Within LDA, a neutral Ca self-interstitial (Ca_i) in hexagonal FeCa3N3 (P63/m) (28-site supercell, all Δμ = 0 relative to the elemental phases) (remark: doubtful: it includes the strain energy of another functional's geometry) is found to have an energy of formation of 1.26 eV. Co substituting for Ru in RuAl6 (Cmcm) (1 in 4) was studied in HSE06, where its average DOS within approximately ±0.4 eV of the Fermi level equals 0.238 states/eV per atom. Within PET-OMAD-S (machine-learned potential), Al incorporated on the Ga sublattice (Al_Ga) in hexagonal Ga2Pd3Ba (P6/mmm) (1/12 substitution) is found to have an energy of substitution of -0.10 eV. Within HSE06, Sn2Ge3 (C2/m) (remark: doubtful: the average over energy may be far from the value at the Fermi level itself, and can even change the other way) is found to have an average DOS within approximately ±0.4 eV of the Fermi level of 0.043 states/eV per atom. monoclinic CoY3Te(110) (P21/m) (d_slab = 10.4 Å) was studied in SG4, where its vacuum work function equals 3.07 eV. A neutral W self-interstitial (W_i) in monoclinic W2BiAgO8 (C2/m) (24 atoms/cell) was studied in r2SCAN, where its maximum change in position of a host atom equals 0.621 Å. A thin film exposing the (11-20) face of NiPtO2 (approximately 7 Å thick, indexed in the ordered unit cell, with Cr on the outermost Ni sites) was studied in HSE06, where its total magnetic moment per atom equals 0.45 μB per atom. Within SevenNet-0 (machine-learned potential), hexagonal InNi2Co2Sb(11-20) (P-6m2) (d_slab = 8.5 Å) (remark: not the ground state) is found to have a surface energy σ of 0.82 J m⁻². tetragonal GaAl4Pt (P4/mmm) was studied in HISS, where its calculated bandgap equals 0.00 eV. monoclinic NiCuBaF6 (C2) was studied in PBEsol+DMFT, where its largest persistent d-electron local moment in the paramagnet equals 1.923 Bohr magnetons and its max. d-shell μ_inst equals 1.942 Bohr magnetons. Cd incorporated on the Mo sublattice (Cd_Mo) in majindeite (Mo3Mg2O8) (1/6 substitution) was studied in WC (remark: doubtful: this method may have relaxed the cell to another structure than the given one), where its calculated max. energy gap near E_F equals 0.589 eV and its calculated HOMO-LUMO energy gap ΔE_HL equals 0.589 eV. Within LDA, N incorporated on the O sublattice (N_O) in rhombohedral BiLa3O (R-3m) (1/9 substitution) is found to have an average DOS within approximately ±0.4 eV of the Fermi level of 0.975 states/eV per atom. orthorhombic PtCoZr2 (Pmc21) was studied in HSE03, where its average DOS within approximately ±0.4 eV of the Fermi level equals 0.606 states/eV per atom. Within AM05, tetragonal Hg4MgSe5(100) (I-4m2) (d_slab = 4.3 Å) (remark: doubtful: it includes the strain energy of another functional's geometry) is found to have a surface energy σ of 0.24 J m⁻². The (110) surface of Pt4NiAu (P4/mmm) (7.8 Å film) was studied in r2SCAN, where its surface energy σ equals 1.96 J m⁻². triclinic MgNa4SiGeSe6 (P1) was studied in HSE06, where its calculated bandgap equals 3.35 eV. A neutral Ni monovacancy (V_Ni) (next to 4 Fe and 8 Pd) in tetragonal Ni5Pd4Fe2Mn (P4mm) (48-site supercell, all Δμ = 0 relative to the elemental phases) was studied in PBEsol, where its energy of formation equals 1.48 eV. Within PBEsol, LaPd2Ga (R-3m) is found to have a Debye temperature from elastic wave velocities of 234.6 K. Within r2SCAN, tetragonal Cu8Si(101) (I4/mmm) (d_slab = 13.1 Å) is found to have an average nearest-neighbor distance of 2.450 Å, a geometric slab thickness excluding atomic radii of 11.73 Å and a shortest interatomic distance of 2.376 Å. The (110) surface of CdS (P42/mnm) (12.5 Å film) was studied in HSE06, where its calculated minimum direct band gap equals 0.624 eV. Experiment gives bulk CdS (P63mc) a band gap of 2.42 eV (bulk). tetragonal Al2Ni3Ta (P4/mmm) was studied in MACE-MPA-0 (machine-learned potential), where its volume equals 12.7 Å3/atom. monoclinic MnMg13 (C2/m) was studied in r2SCAN (remark: not the ground state), where its formation enthalpy equals 0.03 eV per atom. A thin film exposing the (100) face of Al3ZnTi2 (approximately 8 Å thick, indexed in the ordered unit cell, with Ga on the outermost Al sites) was studied in TM, where its average DOS within approximately ±0.2 eV of the Fermi level equals 0.622 states/eV per atom. Within SevenNet-0 (machine-learned potential), La incorporated on the Ti sublattice (La_Ti) in cubic TiC (1/16 substitution) is found to have an energy of substitution of 4.95 eV. Within LDA, cubic Po2SO3 (Pn-3m) is found to have a hole eff. mass (directional harmonic avg.) of 0.927 mₑ and a maximum phonon frequency at Γ (simulation cell) of 409.6 cm-1. tetragonal Sn2Pd2Ba(100) (P4/nmm) (d_slab = 4.7 Å) was studied in PET-MAD-S 1.6 (machine-learned potential), where its surface energy σ equals 0.73 J m⁻². Within HISS, tetragonal Pd18W2Mg3Li (I4mm) is found to have an average DOS within approximately ±0.4 eV of the Fermi level of 0.351 states/eV per atom and a mixing enthalpy with respect to P4/mmm Mg2WPd9 and P4/mmm Li2WPd9 of 2.016 meV/atom. Within LDA, a thin film exposing the (001) face of ZrO2 (about 8 Å thick, with selenium in place of the outermost oxygen) is found to have a valence band maximum below the vacuum level of 6.05 eV. Within GW (G₀W₀@r2SCAN), a sheet of Al2B4N5P (R3) (2 layers) is found to have a calculated bandgap of 2.84 eV. Within MS0, orthorhombic AlNb6Si2C3 (Cmcm) is found to have a formation enthalpy of -0.49 eV per atom. trigonal Cu2YLaO4(11-20) (P-3m1) (d_slab = 5.5 Å) was studied in PBEsol, where its electron affinity χ equals 1.79 eV. Within SCAN, monoclinic AuNa5BrCl3 (Cm) (remark: doubtful: it includes the strain energy of another functional's geometry) is found to have a formation enthalpy of -1.66 eV per atom.